YMgPd6 [P4/mmm]; PBEsol; near-Fermi-level density of states (DOS, window half-width ≈ 0.2 eV) 0.926 states/eV per atom; arithmetic mean of the Voigt and Reuss shear moduli 51.19 GPa; isotropic Young's modulus in the Voigt–Reuss–Hill (VRH) scheme 137.7 GPa; elastic constant C11 186.4 GPa; elastic constant C12 124.7 GPa; elastic constant C13 131.2 GPa
BaNiSn3 [I4mm], +2% biaxial strain in the (001) plane; PET-OMAD-S (machine-learned potential); lowest ω_opt(Γ) (< 0 if imaginary) 72.00 cm⁻¹
K2PbSe2 [P-3m1]; HSE06; mass density 4.415 g/cm3; mean nearest-neighbour (NN) spacing 3.137 Å; unit-cell edge length a 4.952 Å; mean bond length between the K site and its 7 nearest neighbours 3.418 Å
CaPdAlSi2 [I-4m2]; PBEsol; lowest ω_opt(Γ) (< 0 if imaginary) 97.37 cm⁻¹
MgCdPt2In2 [P-4m2]; HISS; computed VBM–CBM gap 0.00 eV
Al2PAs [R3m], +1.5% biaxial strain in the (0001) plane; HSE06; computed direct band gap 2.816 eV
Zn2SiGePAs3 [P1]; PBEsol; compression modulus 75 GPa
Ba2LaRuO6 [R-3], +2% uniaxial strain along [11-20]; HSE06 (remark: not the ground state; without LO-TO splitting); highest-frequency Γ mode without LO–TO splitting 752 cm⁻¹